Task: estimate the PET-OMat-S (machine-learned potential) result for Ga4InPSb4 [R3m].
Answer: shear modulus (Hill average) 24.93 GPa, Young's modulus (Hill average) 63.05 GPa, elastic constant C11 78.87 GPa, elastic constant C12 28.14 GPa, elastic constant C13 23.92 GPa and elastic constant C33 92.56 GPa

Task: estimate the r2SCAN meta-GGA result for barium substituting for lanthanum (14-fold site) in AgLa5Pb3 [P6_3/mcm] (1 in 20).
Answer: lattice constant a 9.847 Å, lattice constant c 7.074 Å, mean distance from the doped site to its 14 nearest neighbours 3.816 Å and change in volume per atom 1.133 %